First-principles data

formula & system & theory & remark & result \\
\hline
HBr adsorbed on bare GaAs(110) & coverage 0.74 per nm², intact & HSE06-D3//r2SCAN+rVV10 & the same calculation in r2SCAN+rVV10 missed its lab check; at best metastable, as a reacted form is lower in r2SCAN+rVV10 & E$_{ad}$ (negative values indicate attraction to the surface) -0.46 eV \\
adsorbed NH$_{3}$ on bare Cu(100) & undissociated, 0.99 molecules/nm² & vdW-DF2 & the same calculation in r2SCAN+rVV10 missed its lab check & E$_{ad}$ (negative values indicate attraction to the surface) -0.57 eV \\
SiH2I2 adsorbed on Ni-terminated δ-Ni2Si(100) (axes b < a < c) & - & optB88-vdW//rev-vdW-DF2 & the same calculation in rev-vdW-DF2 missed its lab check; an adsorbate has partly split; some starts fell apart, so it may be short-lived & adsorption energy, with more negative values meaning stronger binding -2.52 eV; ΔE$_{form}$ with HI, SiH$_{4}$ and H$_{2}$ gases as the energy reference -3.88 eV \\
NHNH adsorbed on Ir(211) & - & RPBE//rev-vdW-DF2 & the same calculation in rev-vdW-DF2 missed its lab check & adsorption energy, with more negative values meaning stronger binding -2.32 eV; E$_{f}$ (vs. NH$_{3}$(g), H$_{2}$(g)) 0.93 eV \\
HfI$_{4}$ adsorption complex on OH-covered amorphous Al$_{2}$O$_{3}$, with 7.2 OH groups/nm² & undissociated, 0.90 molecules/nm² & rev-vdW-DF2//r2SCAN+rVV10 & not checked against measurements; one small patch, and a learned potential made the glass; the surface is metastable, as it has a lower form; a bond of the surface opens & E$_{ad}$ (negative values indicate attraction to the surface) -1.84 eV \\
benzotriazole adsorbed on Si(111), with one H on each top Si atom & undissociated, 0.87 molecules/nm² & ωB97M-V//r2SCAN+rVV10 & not checked against measurements & E$_{ad}$ (negative values indicate attraction to the surface) -0.51 eV \\
MoCl5 adsorbed on bare monoclinic ZrO2(-111) & coverage 0.75 per nm², intact & r2SCAN+rVV10 & not checked against measurements; at best metastable, as a reacted form is lower in r2SCAN+rVV10 & E$_{ad}$ (negative values indicate attraction to the surface) -3.54 eV \\
adsorbed TiI4 on bare Rh(111) & non-dissociative adsorption, θ = 1.01 nm⁻² & r2SCAN+rVV10 & this method missed its lab check; partly dissociated, with a bond stretched by over 18%; at best metastable, as a reacted form is lower in r2SCAN+rVV10 & E$_{ad}$ (negative values indicate attraction to the surface) -5.97 eV \\
H$_{2}$O on β-Si$_{3}$N$_{4}$(0001) with 6.0 H atoms bonded to surface Si and 6.0 NH groups per nm² & undissociated, 0.67 molecules/nm² & ωB97M-V//r2SCAN+rVV10 & not checked against measurements & E$_{ad}$ (negative values indicate attraction to the surface) -0.37 eV \\
adsorbed HCOOH on Mo(110) with preadsorbed Br at 5.3 atoms/nm² & A = 1.12 nm² & rev-vdW-DF2 & this method missed its lab check on clean surfaces; the layer rearranges into a higher form than its reference, and a lower one may exist & adsorption energy, with more negative values meaning stronger binding -1.04 eV; change in adsorption energy relative to the clean surface (positive = weaker binding) 0.65 eV \\
TaCl$_{5}$ on NH-terminated TiN(111), with 1 ML NH in the next-layer N sites & undissociated, 1.08 molecules/nm² & vdW-DF2 & not checked against measurements; an idealized termination & E$_{ad}$ (negative values indicate attraction to the surface) -0.96 eV \\
GaMe3 adsorbed on amorphous SiO2 with 4.1 Si-CH3 per nm² & undissociated, 0.69 molecules/nm² & r2SCAN+rVV10 & not checked against measurements; one small patch, and a learned potential made the glass; at best metastable, as a reacted form is lower in r2SCAN+rVV10 & E$_{ad}$ (negative values indicate attraction to the surface) -0.60 eV \\